Simulation summary

orthorhombic Ge3NiPt5 (space group Amm2), (010) surface, thickness t = 5.8 Å by HISS (remark: doubtful: it includes the strain energy of another functional's geometry) → γ_surf 1.50 J m-2
tetragonal NbScSi (space group P4/nmm), (100) surface, thickness t = 7.7 Å by PBEsol → γ_surf 2.13 J m-2
TiNiSb (space group F-43m), (110) surface, 12.5 Å film by PBEsol → γ_surf 1.25 J m-2
monoclinic Cu2HfRb2Te4 (space group C2/m), (010) surface, thickness t = 8.3 Å by PET-OMat-S (machine-learned potential) → γ_surf 0.20 J m-2
orthorhombic Al2Au3 (space group Pnma), (100) surface, thickness t = 17.9 Å by BLYP (remark: doubtful: it includes the strain energy of another functional's geometry) → γ_surf 0.82 J m-2
rhombohedral AlFe3Ge (space group R-3m), (10-11) surface, thickness t = 16.8 Å by MACE-MPA-0 (machine-learned potential) → γ_surf 1.64 J m-2
WMo2AlN4 (space group P3m1), (11-20) surface, 7.4 Å film by HSE06 (remark: doubtful: it includes the strain energy of another functional's geometry) → γ_surf 1.21 J m-2
tetragonal Ir3MgZr2 (space group P4/mmm), (101) surface, thickness t = 12.4 Å by r2SCAN → γ_surf 2.32 J m-2
cubic RuSnTiV (space group F-43m), (110) surface, thickness t = 4.4 Å by LDA (remark: doubtful: it includes the strain energy of another functional's geometry) → γ_surf 1.98 J m-2
hexagonal Ga3Ge2NiSc3 (space group P-62m), (10-10) surface, thickness t = 22.9 Å by r2SCAN → γ_surf 1.03 J m-2
Ba3ZnN2O (space group P4/mmm), (110) surface, 5.7 Å film by SevenNet-0+D3(BJ) (machine-learned potential) → γ_surf 0.39 J m-2
tetragonal Ge3Ti4V (space group I4/mcm), (101) surface, thickness t = 4.4 Å by HSE06 (remark: doubtful: it includes the strain energy of another functional's geometry) → γ_surf 2.02 J m-2
cubic B6Yb (space group Pm-3m), (110) surface, thickness t = 8.7 Å by PET-OMat-S (machine-learned potential) → γ_surf 2.35 J m-2
monoclinic AgBO2 (space group C2/c), (001) surface, thickness t = 5.7 Å by HSE06 → γ_surf 0.55 J m-2
orthorhombic InNY2 (space group Cmcm), (110) surface, thickness t = 10.3 Å by PBEsol → γ_surf 1.41 J m-2
tetragonal Co2PdTi2 (space group P4/mbm), (101) surface, thickness t = 5.3 Å by HSE06 (remark: doubtful: it includes the strain energy of another functional's geometry) → γ_surf 2.30 J m-2